Computed values

PET-OMAD-S (machine-learned potential) predicts that Pd₄IrMg₅ in P4/mmm has an elastic constant C44 of 67.56 GPa and a ν_VRH of 0.356.
PET-MAD-S 1.6 (machine-learned potential) predicts that Cu₄Pd₅W in P4/mmm has an elastic constant C44 of 106.2 GPa, a ν_VRH of 0.329, a longitudinal acoustic velocity (polycrystalline average) of 4.592 km s⁻¹, a transverse wave speed cT in a polycrystalline solid of 2.317 km s⁻¹ and an elastic Debye temperature θD of 323.8 K.
PET-OMat-S (machine-learned potential) predicts that PdCuIn4 in P4/mmm has an elastic constant C44 of 21.80 GPa, a ν_VRH of 0.345, a longitudinal acoustic velocity (polycrystalline average) of 3.405 km s⁻¹, a transverse wave speed cT in a polycrystalline solid of 1.655 km s⁻¹ and an elastic Debye temperature θD of 196.9 K.
r²SCAN predicts that TaCu₂LiS₄ in P4̄2m has an elastic constant C44 of 6.46 GPa, a maximum zone-centre vibrational frequency of the computational cell of 434.8 1/cm, a ν_VRH of 0.253, a longitudinal acoustic velocity (polycrystalline average) of 3.374 km s⁻¹, a transverse wave speed cT in a polycrystalline solid of 1.940 km s⁻¹ and an elastic Debye temperature θD of 225.5 K.